Simulation summary

| Crystal | Space group | Case | Functional | Remark | Lattice thermal conductivity (T = 300 K, boundary mean free path Λb = 20 nm) [W/mK] | Lattice thermal conductivity (T = 300 K, boundary mean free path Λb = 100 nm) [W/mK] | Lattice thermal conductivity (T = 300 K, boundary mean free path Λb = 1000 nm) [W/mK] |
|---|---|---|---|---|---|---|---|
| 3C-SiC | - | Be(Si), -2 charge state, 1 × 10²⁰ defects per cm³, excluding phonon scattering by free carriers | PBEsol (partly with r2SCAN force constants) + T-matrix and Boltzmann transport | the same calculation in r2SCAN missed its lab check on dopants that give free carriers; the defect's scattering is probably a little low; the change in the bonds probably reaches beyond the atoms calculated | 33.1 | 87.9 | 199 |
| diamond-cubic Ge | Fd-3m | Au(i), +1 charge state, 1 × 10²⁰ defects per cm³, excluding phonon scattering by free carriers | PBEsol (partly with r2SCAN force constants) + T-matrix and Boltzmann transport | the same calculation in r2SCAN missed its lab check on dopants that give free carriers; the host's gap nearly or wholly closes in this functional; rough, as an atom is too loosely held to be harmonic; sensitive to a small gap between the defect's levels | 5.11 | 8.38 | 12.1 |